According to LDA, ZrMoS4 (P2/m) has an average DOS within approximately ±0.2 eV of the Fermi level of 0.613 states/eV per atom.
According to PBE, YRh2Si2 (I4/mmm, no. 139) has an average DOS within approximately ±0.2 eV of the Fermi level of 0.462 states/eV per atom.
At the vdW-DF-cx level, Pd2Ir2GeSi3 (Pm, no. 6) shows an average DOS within approximately ±0.2 eV of the Fermi level of 0.240 states/eV per atom.
At the RPBE level, MnFeNi2 (Pmmm) (-2% biaxial strain in the (100) plane) shows an average DOS within approximately ±0.2 eV of the Fermi level of 0.903 states/eV per atom, a spin polarisation near the Fermi level of -43.11 % and a largest atomic spin magnetic moment of 3.179 μB.
According to PBEsol, Ru2NiCu (Cm, no. 8) (in the Co2NiCu lattice) has an average DOS within approximately ±0.2 eV of the Fermi level of 0.930 states/eV per atom and a ⟨vF⟩ of 2.952 10⁵ m/s.
According to PBE, VNbN2 (P3m1, no. 156) (under 1.5 GPa) has an average DOS within approximately ±0.2 eV of the Fermi level of 0.546 states/eV per atom and a ⟨vF⟩ of 2.656 10⁵ m/s.
According to rev-vdW-DF2, tetragonal CrB (-1.5% [100] uniaxial strain, lateral dimensions fixed) has an average DOS within approximately ±0.2 eV of the Fermi level of 0.507 states/eV per atom.
According to revTPSS, VMoN2 (P-6m2) (on the lattice of NbMoN2) has an average DOS within approximately ±0.2 eV of the Fermi level of 0.703 states/eV per atom.
At the PBE level, MgPd6Au (P4/mmm) (+4.5% biaxial strain in the (110) plane) shows an average DOS within approximately ±0.2 eV of the Fermi level of 1.017 states/eV per atom.
According to LAK, TaCu (Pm-3m, no. 221) (remark: doubtful) has an average DOS within approximately ±0.2 eV of the Fermi level of 0.254 states/eV per atom.
At the PBE level, ordered NiGe0.5Si0.5 (P2_1/m, no. 11) (-1.2% strain applied along the [100] axis) shows an average DOS within approximately ±0.2 eV of the Fermi level of 0.289 states/eV per atom.
At the r2SCAN level, rutile MoO2 (P42/mnm) shows an average DOS within approximately ±0.2 eV of the Fermi level of 0.190 states/eV per atom, a spin polarisation near the Fermi level of 100 % and a largest atomic spin magnetic moment of 1.170 μB.
According to LDA, In2GaSeS3 (P3m1) (+3% uniaxial strain along [11-20]) has an average DOS within approximately ±0.2 eV of the Fermi level of 0.415 states/eV per atom.
At the PBE level, LiCNi3 (Pm-3m, no. 221) shows an average DOS within approximately ±0.2 eV of the Fermi level of 0.849 states/eV per atom, a spin polarisation near the Fermi level of 23.67 %, a largest atomic spin magnetic moment of 0.193 μB, an arithmetic mean of the Voigt and Reuss shear moduli of 52.44 GPa, a Young's modulus E in the Hill approximation of 142.2 GPa and a C11 of 314.8 GPa.
At the r2SCAN level, TiMoC2 (R-3m, no. 166) (-1.2% strain applied along the [0001] axis) shows an average DOS within approximately ±0.2 eV of the Fermi level of 0.319 states/eV per atom, a ⟨vF⟩ of 5.518 10⁵ m/s, an E(ε) − E(0) of 2.298 meV/atom and a longitudinal stress in uniaxial tension (+) or compression (−) of -5.854 GPa.
According to PBE, Co3Cu2 (C2/m, no. 12) ((100) biaxial strain, ε∥ = +1.6%, ε⊥ = 0) has an average DOS within approximately ±0.2 eV of the Fermi level of 1.008 states/eV per atom, a spin polarisation near the Fermi level of -68.71 % and a largest atomic spin magnetic moment of 1.640 μB.